DFT results

Compound; System; Functional; Remark; Result
rutile TiO2; (101) film, +0.5% epitaxial strain, P1 structure; DFT (PBEsol); "not checked against measurements; its symmetry isn't settled"; "lowest zone-center optical phonon (24-atom cell, no LO-TO splitting) 9 cm-1; highest zone-center optical phonon (24-atom cell, no LO-TO splitting) 789 cm-1"
anatase TiO2 with 1 Ca for Ti and 2 interstitial H in 16 formula units; lowest arrangement found, stress-free, space group C2; DFT (PBEsol); not checked against measurements; "lowest zone-center optical phonon (50-atom cell, no LO-TO splitting) 64 cm-1; highest zone-center optical phonon (50-atom cell, no LO-TO splitting) 3450 cm-1"
Y-doped rutile TiO2 with 1 Y replacing Ti and 1 interstitial H per 8 formula units; relaxed to zero stress, lowest-energy configuration sampled, SG P1; DFT (PBEsol); not checked against measurements; "lowest zone-center optical phonon (25-atom cell, no LO-TO splitting) 51 cm-1; highest zone-center optical phonon (25-atom cell, no LO-TO splitting) 3300 cm-1"
perovskite SrTiO3 with 1 Mg for Ti and 2 Nb for Ti in 8 formula units; lowest arrangement found, stress-free, space group P1; DFT (PBEsol); "not checked against measurements; its symmetry isn't settled"; "lowest zone-center optical phonon (40-atom cell, no LO-TO splitting) 27 cm-1; highest zone-center optical phonon (40-atom cell, no LO-TO splitting) 826 cm-1"